compound, space group, case, method, calculated bandgap energy [eV]
Mg8S5Se3, "P3m1, No. 156", -, HSE03, 3.47
chalcopyrite BeSiN2, -, uniaxial [001] strain of +2.4%, DFT (PBE), 3.52